First-principles data

Crystal	Case	Functional	Remark	Energy relative to AcBbA BaAcB stacking [meV per unit cell]	Interlayer spacing between the facing atomic planes [Å]
bilayer of α-In2Se3-type Al2Se3 (fourfold side down) on α-In2Se3-type Al2Se3 (fourfold side up) midway between AcBbA BaAcB and AcBbA CbBaC stacking	registry given bottom first, anions in caps	DFT-LDA	not checked against measurements	12.28	3.325